First-principles data

1. Li2SbOF5 (space group P3_1, trigonal), -0.8% biaxial strain in the (0001) plane: MACE-MPA-0 (machine-learned potential) V/N 11.7 A^3/atom